compound  system  functional  remark  minimum adsorbate–surface Cl–Ni distance [Å]  chlorine–hydrogen bond length in the adsorbate [Å]
HCl adsorbed on (111)-oriented, Ni/Si-terminated NiSi after prior adsorption of 10.4 O atoms per nm²  1.16 nm² cell  rev-vdW-DF2  the surface itself rearranges; the layer rearranges into a lower form than its reference; the layer has a lower arrangement that the search missed; the search may have missed a lower arrangement of the layer; may include a further rebuilding of the surface  2.51  1.33